Calculated properties

Compound, System, Functional, Remark, Result
bare (110)-oriented tungsten surface, "surface W atom (bonded to H and 10 W, and to C of the adsorbate; level with the adsorbate-free surface's top heavy atom) beside intact adsorbed benzotriazole, surface coverage 0.88 nm⁻²", RPBE ΔSCF on r2SCAN+rVV10 geometries, "its lab check passed, but had no case like this", "W 4f7/2 core-level binding energy (CLBE, Fermi-level reference, aligned to one measured peak) 31.11 eV; W 4f7/2 chemical shift referenced to the substrate's own W 4f7/2 line -0.28 eV"
bare AlN(10-10), "W atom (in C10H24N3W; bonded to 3 N, and to 3 N and Al of the surface) of reacted W(NtBu)2(NMe2)2 (split into C10H24N3W (on Al and N) and C2H6N (on Al)), coverage 0.59 per nm²", HSE06 ΔSCF on r2SCAN+rVV10 geometries, "its lab check passed, but had no case like this; its calibration, in a metal, may not carry over; other products may be lower; less sure, as electrons probably drifted into a level that the hole pulls down; less sure for a transition metal in a compound", "E_B(W 4f7/2) (adsorbate-free surface E_vac = 0, calibrated to one experimental line) 39.15 eV"
"bare CoSi2(111), ending in a Si-Co-Si trilayer", "W atom (bonded to 5 Cl, and to Co and 2 Si of the surface) of intact adsorbed WCl5, coverage 0.91 per nm²", RPBE ΔSCF on r2SCAN+rVV10 geometries, "its lab check passed, but had no case like this; may be in another magnetic state; its calibration, in a metal, may not carry over; at best metastable, as a reacted form is lower; less sure for a transition metal in a compound", "W 4f7/2 core-level binding energy (CLBE, Fermi-level reference, aligned to one measured peak) 32.11 eV"
amorphous SiO2 with 4.1 OH groups/nm², "W atom (in a molecule with no bond to the surface; bonded to 6 Cl) of intact adsorbed WCl6, surface coverage 0.69 nm⁻²", HSE06 ΔSCF on r2SCAN+rVV10 geometries, "its lab check passed, but had no case like this; one small patch, and a learned potential made the glass; the surface is metastable, as it has a lower form; its calibration, in a metal, may not carry over; less sure, as electrons probably drifted into a level that the hole pulls down; functionals disagree widely; less sure for a transition metal in a compound", "E_B(W 4f7/2) (adsorbate-free surface E_vac = 0, calibrated to one experimental line) 43.03 eV"
amorphous Al2O3 with 7.2 OH groups/nm², "W atom (in F5W; bonded to 5 F, and to O of the surface) of the adsorbed product of the step O-H* + WF6 → O-WF5* + HF, surface coverage 0.90 nm⁻²", r2SCAN ΔSCF on r2SCAN+rVV10 geometries, "its lab check passed, but had no case like this; one small patch, and a learned potential made the glass; the surface is metastable, as it has a lower form; its calibration, in a metal, may not carry over; the product may have lower forms; less sure, as electrons probably drifted into a level that the hole pulls down; functionals disagree widely; less sure for a transition metal in a compound", "E_B(W 4f7/2) (adsorbate-free surface E_vac = 0, calibrated to one experimental line) 42.73 eV"
bare Rh(111), "W atom (in F4W; bonded to 4 F, and to Rh of the surface) of the adsorbed product of the step WF5* → WF4* + F* (earlier: WF6 dissociates at its bond to F), coverage 1.01 per nm²", RPBE ΔSCF on r2SCAN+rVV10 geometries, "its lab check passed, but had no case like this; its calibration, in a metal, may not carry over; the product may have lower forms; less sure for a transition metal in a compound", "W 4f7/2 core-level binding energy (CLBE, Fermi-level reference, aligned to one measured peak) 33.97 eV"
bare (111)-oriented copper surface, "W atom (in Cl4W; bonded to 4 Cl, and to 4 Cu of the surface) of the adsorbed product of the step WCl5 → WCl4* + Cl*, surface coverage 1.14 nm⁻²", PBEsol ΔSCF on r2SCAN+rVV10 geometries, "its lab check passed, but had no case like this; may be in another magnetic state; its calibration, in a metal, may not carry over; the product may have lower forms; less sure for a transition metal in a compound", "W 4f7/2 core-level binding energy (CLBE, Fermi-level reference, aligned to one measured peak) 31.72 eV"
orthorhombic Hf0.5Zr0.5O2 capacitor with W(001) electrodes and 6.0 excess oxygen atoms per nm², W atom (bonded to 1 H at 1.84 Å and 11 W at 2.67 to 3.19 Å; bonded to the added H; 3.2 Å into the electrode from the electrode's outer plane that the polarization points away from) at interstitial H (3.1 Å into the electrode from the electrode's outer plane that the polarization points away from) in a stack, LAK ΔSCF on r2SCAN geometries, "atoms' shifts narrowly missed their lab check; one small model of the interface; the stack has a lower, rebuilt form", "W 4f7/2 XPS peak position in binding energy (E_F = 0, calibrated to one measured peak) 31.10 eV; ΔE_B(W 4f) relative to the electrode-interior average without the defect 0.07 eV"